Simulation summary

[DFT-PBEsol] VFe3N [P4/mmm] (remark: doubtful): enthalpy of formation = -0.3 eV/atom
[DFT-PBE] GeSi2O6 [C2]: enthalpy of formation = -2.4 eV/atom
[LAK] MgMn5Ir2 [Amm2] (remark: doubtful: it includes the strain energy of another functional's geometry): enthalpy of formation = 0.0 eV/atom
[DFT-PBE] NaCuO2 [Cmc21]: enthalpy of formation = -0.9 eV/atom
[DFT (LDA)] MoNi2 [I4/mmm] (remark: doubtful: it includes the strain energy of another functional's geometry): enthalpy of formation = 0.0 eV/atom
[DFT-PBEsol] Al3PAs2 [Imm2]: enthalpy of formation = -0.5 eV/atom
[DFT (LDA)] BaSrZrNbO6 [F-43m] (remark: doubtful: it includes the strain energy of another functional's geometry): enthalpy of formation = -3.4 eV/atom
[AM05] NbMoCN [P3m1]: enthalpy of formation = -0.5 eV/atom
[PBE+U] Eu3Zn4Si4 [Immm]: enthalpy of formation = -0.4 eV/atom
[DFT-PBEsol] SnC5 [P3m1]: enthalpy of formation = 1.1 eV/atom
[PBE+D3(BJ)] Al5P3N2 [R3m] (remark: doubtful: it includes the strain energy of another functional's geometry): enthalpy of formation = -0.6 eV/atom
[DFT (r2SCAN)] LaAlSc2O6 [P4/mmm]: enthalpy of formation = -2.7 eV/atom
[DFT-PBEsol] Cd5HgS2Se4 [P3m1]: enthalpy of formation = -0.5 eV/atom
[DFT (r2SCAN)] CaGa2H2 [P-3m1]: enthalpy of formation = -0.4 eV/atom
[MACE-MPA-0 (machine-learned potential)] ZrTi2O6 [C2]: enthalpy of formation = -3.2 eV/atom
[DFT-PBEsol] Fe4Ni [Fmmm]: enthalpy of formation = 0.0 eV/atom
[DFT-PBEsol] MoN [P63/mmc]: enthalpy of formation = -0.6 eV/atom; vs measured: MoN (phase not stated): formation enthalpy -17 kcal/mol, or -0.369 eV/atom
[DFT-PBEsol] PbZrO2Se [P4/mmm]: enthalpy of formation = -1.9 eV/atom
[SevenNet-l3i5 (machine-learned potential)] CrFe2Al [Fm-3m]: enthalpy of formation = -0.2 eV/atom
[PBE+D3(BJ)] Mo4S3Se4Te [Cm]: enthalpy of formation = -0.7 eV/atom
[PBE+D3(BJ)] ScB7N8 [Cm]: enthalpy of formation = -1.1 eV/atom
[PET-MAD-S 1.6 (machine-learned potential)] TlGaBi2 [P4/mmm] (remark: doubtful: it relaxed to a cell whose proportions differ from the given one's by over 8%): enthalpy of formation = 0.1 eV/atom
[MACE-MPA-0 (machine-learned potential)] BaPbRu2O6 [Imm2]: enthalpy of formation = -1.5 eV/atom
[DFT-PBE] Cd2SSe [R-3m]: enthalpy of formation = -0.5 eV/atom
[PW91] NbRu2Mn [Fm-3m]: enthalpy of formation = -0.2 eV/atom
[DFT-PBEsol] SnPbS2 [Fd-3m]: enthalpy of formation = -0.5 eV/atom
[RPBE] InGa3O6 [Cm] (remark: doubtful: it includes the strain energy of another functional's geometry): enthalpy of formation = -1.5 eV/atom
[DFT-PBE] Ta2NbN3 [P-6m2]: enthalpy of formation = -1.2 eV/atom
[rVV10] Pb2Ge2Se3Te3 [Cm]: enthalpy of formation = -0.2 eV/atom
[DFT (r2SCAN)] GaAlNP [Cm]: enthalpy of formation = -0.7 eV/atom
[WC] β-Ge3N4 [P63/m], started as P63/m (remark: doubtful: it includes the strain energy of another functional's geometry): enthalpy of formation = -0.2 eV/atom; vs measured: Ge3N4 (phase not stated): formation enthalpy -15.7 kcal/mol (298 K)
[PET-OMAD-S (machine-learned potential)] SnCSi [P3m1]: enthalpy of formation = 1.0 eV/atom